formula & system & theory & result \\
\hline
HfO$_2$ (polar orthorhombic, Pca2_1) with Ce on 6.25% of cation sites, dopants filling adjacent cation planes in turn, the planes perpendicular to the orthorhombic c axis of the polar phase & supercell of Hf$_{30}$Ce$_2$O$_{64}$, σ$_{ij}$ = 0 for all components & r2SCAN+rVV10 & average Bader charge per Ce atom 2.41 e; average Bader charge per Hf atom 2.73 e; average Bader charge per O atom -1.36 e \\
ZrO$_2$:Ce (Pca2₁, Ce on 6.25% of cation sites) & epitaxial constraint: polar phase (111), biaxial strain -3%, orientation of lowest energy for this phase, 1 SQS, Zr$_{30}$Ce$_2$O$_{64}$ & r2SCAN+rVV10 & average Bader charge per Ce atom 2.41 e; average Bader charge per Zr atom 2.68 e; average Bader charge per O atom -1.33 e \\
antipolar orthorhombic (Pbca) HfO2 with Ce on 12.5% of the cation sites, with the dopants filling adjacent cation planes in turn, normal to the polar phase's a axis & supercell of Hf$_{28}$Ce$_4$O$_{64}$, σ$_{ij}$ = 0 for all components & r2SCAN+rVV10 & average Bader charge per Ce atom 2.41 e; average Bader charge per Hf atom 2.73 e; average Bader charge per O atom -1.34 e \\
tetragonal Hf$_{0.5}$Zr$_{0.5}$O$_2$:Ce (P42/nmc, Ce at 6.25% of cations) & epitaxial constraint: polar phase (001), biaxial strain -1%, orientation of lowest energy for this phase, 1 SQS, Hf$_{15}$Zr$_{15}$Ce$_2$O$_{64}$ & r2SCAN+rVV10 & average Bader charge per Ce atom 2.42 e; average Bader charge per Hf atom 2.73 e; average Bader charge per Zr atom 2.70 e; average Bader charge per O atom -1.35 e \\